First-principles data

| Compound | Space group | System | Method | Strain energy [meV atom⁻¹] | ⟨σ_∥⟩ (tension positive) [GPa] |
|---|---|---|---|---|---|
| trigonal Ga3AlN4 | P3m1 | biaxial ε_∥ = +1.2%, (10-10) plane | PBEsol | 3.785 | 4.593 |